Calculated properties

At the DFT (r2SCAN) level, Sc2Ge2O7 (P21/c) shows a formation energy of -2.75 eV/atom.